First-principles data

baddeleyite (zirconia), H_i-Ta_Zr complex, charge +1, spin 1/2, about C1 symmetry, nucleus: Zr with 7 O at 2.05 to 2.25 Å, 3.4 Å from the atom with the most spin by HSE (remark: not checked against measurements; this charge is never the stable one) => quadrupolar coupling constant of ⁹¹Zr -25.1 MHz, EFG asymmetry (V_xx − V_yy)/V_zz 0.11
HfZrO4 (space group Pc), Si on Hf's site next to a vacancy of O, polar orthorhombic phase, Hf and Zr in alternate (001) planes, charge +1, spin 1/2, on the O site with 2 Hf and 2 Zr at a mean 2.19 Å, about C1 symmetry, nucleus: Zr with 6 O at 2.06 to 2.27 Å, 3.4 Å from the atom with the most spin by r²SCAN on HSE06 geometries (remark: not checked against measurements; this charge is never the stable one) => quadrupolar coupling constant of ⁹¹Zr 48.7 MHz